compound; space group; case; theory; remark; result
monoclinic HfO2; P2_1/c, No. 14; Sn at the Hf position adjacent to Y at the Hf position, charge +1, spin 1, about C1 symmetry, nucleus: Hf with 7 O at 2.01 to 2.34 Å, 3.8 Å from the atom with the most spin; PBEsol on HSE06 geometries; -; spin density integrated over the atom's Voronoi cell -0.012 electrons
β-Ga2O3; -; Fe at the Ga position adjacent to Ge at the Ga position, charge +1, spin 5/2, on the Ga site with 4 O at a mean 1.84 Å and the Ga site with 6 O at a mean 2.00 Å, about C1 symmetry, nucleus: Ge with 4 O at 1.75 to 1.77 Å, part of the defect, 3.51 Å from the atom with the most spin; DD-PBE0 on HSE06 geometries; -; spin density integrated over the atom's Voronoi cell 0.002 electrons
4H-SiC; P63mc; vanadium (V, which isn't a vacancy) on Si's site next to a vacancy of Si, 4H polytype, charge -1, spin 1, on the hexagonal site of Si and the quasi-cubic site of Si, about Cs symmetry, nucleus: V with 4 C at 1.77 to 2.01 Å, part of the defect, 3.1 Å from the atom with the most spin; DD-PBE0 on HSE06 geometries; -; spin density integrated over the atom's Voronoi cell -0.061 electrons
diamond cubic Si; -; substitutional Zn atom adjacent to Co in an interstitial position, charge -1, spin 1, about C3v symmetry, nucleus: Si with 4 Si at 2.34 to 2.39 Å and 1 Co at 2.48 Å, 2.48 Å from the atom with the most spin, mean of 3 alike; HSE; -; "spin density integrated over the atom's Voronoi cell 0.013 electrons; s contribution to the site's PAW-sphere spin magnetisation 0.001 electrons; p-projected spin magnetization within the atom's PAW sphere 0.011 electrons; integrated d spin density inside the atomic PAW sphere -0.003 electrons"
cubic Y2O3; -; H in an interstitial position adjacent to interstitial O, charge 0, spin 1/2, about C1 symmetry, nucleus: Y with 7 O at 2.25 to 2.47 Å, 2.47 Å from the atom with the most spin; r2SCAN on HSE06 geometries; this charge is never the stable one; spin density integrated over the atom's Voronoi cell 0.004 electrons
monoclinic ZrO2; P21/c; Cl on O's site next to Mg on Zr's site, charge 0, spin 1/2, on the O site with 3 Zr at a mean 2.09 Å, about C1 symmetry, nucleus: O with 3 Zr at 2.06 to 2.17 Å, 2.56 Å from the atom with the most spin; r2SCAN on HSE06 geometries; this charge is never the stable one; spin density integrated over the atom's Voronoi cell 0.101 electrons
cubic C; Fd-3m, No. 227; substitutional Zn atom, charge 0, spin 1, about C2v symmetry, nucleus: C with 4 C at 1.53 to 1.55 Å, 4.53 Å from the atom with the most spin, mean of 4 alike; r2SCAN on HSE06 geometries; -; spin density integrated over the atom's Voronoi cell 0.017 electrons
zincblende Si0.5Ge0.5; -; Cr in an interstitial position, an ordered alloy, charge +1, spin 5/2, about Td symmetry, nucleus: Ge with 4 Si at 2.40 to 2.46 Å and 1 Cr at 2.82 Å, 2.82 Å from the atom with the most spin, mean of 6 alike; PBEsol on HSE06 geometries; -; spin density integrated over the atom's Voronoi cell 0.062 electrons